## Ag4Ge2S4TeSe (Cm)
B1WC results
remark: doubtful: it includes the strain energy of another functional's geometry
mixing enthalpy with respect to Cmc21 Ag2GeS2Se and Cmc21 Ag2GeS2Te: 3.368 meV/atom